Computed values

When SrCa2PbTe2Se2 (P2/m) is calculated with r2SCAN-L, the formation energy referenced to the P2/m phases of SrCa2PbTe4 and SrCa2PbSe4 is 50.20 meV per atom.